Calculated properties

Crystal & Case & Functional & Remark & Result \\
\hline
gas-phase dissociative ionization e⁻ + ZnCl(OEt) → ZnCl + OEt⁺ (rearranged) + 2 e⁻ & - & ωB97M-V//ωB97X-D3(BJ) & not checked against measurements & 0 K thermochemical limit for the reaction 9.73 eV \\
amorphous In-Ga-Zn oxide (In:Ga:Zn = 1:3:6) & Zn atom (with a share of the trapped electrons; neighbours O at 2.02, 2.05 and 2.12 Å; nearest metal Ga at 2.34 Å; 1.62 Å from the defect) at an O vacancy (charge 0; the missing O was bonded to 1 Ga and 2 Zn; nearest metals Ga at 1.5 Å, Zn at 1.6 Å, Zn at 2.6 Å, Ga at 2.9 Å and Zn at 3.7 Å) & r2SCAN meta-GGA & not checked against measurements; a learned potential made the glass; includes a lasting rearrangement of the glass; with the core hole its sign may differ & initial-state Zn 1s binding energy relative to the average for zinc in the defect-free film 0.53 eV; initial-state chemical shift of the Zn 1s XPS binding energy from the same atom's defect-free value -0.06 eV \\
gas-phase dissociative ionization e⁻ + CH2=C=O → CHCO⁺ + H + 2 e⁻ & parent molecule: ketene & r²SCAN-D4//ωB97X-D3(BJ) & - & 0 K thermochemical limit for the reaction 14.14 eV \\
second transition state for B–N bond breaking in aqueous SiBN etching by H2O with the aid of H$_{3}$PO$_{4}$ (cluster model B(OH)$_{2}$-NHSiH$_{3}$) & 3 further explicit waters, etchant at 1 mol/L, associative path; at this point: H transfer & ωB97M-V/SMD//B3LYP-D4 & - & Wiberg bond index of the B–N bond to the leaving group 0.64; intrinsic atomic orbital (IAO) charge on the B center 0.86 e; IAO partial charge of the leaving nitrogen atom -0.84 e \\